DFT results

[ωB97X-D3(BJ)] encounter complex for gas-phase conversion of HfHI3 and AlH3 into HfH2I2 and AlH2I by ligand exchange, spin multiplicity 1: distance between the Al and I atoms that become bonded in the reaction = 4.34 Å, Mayer bond order of the Al–I bond formed in the reaction = 0.00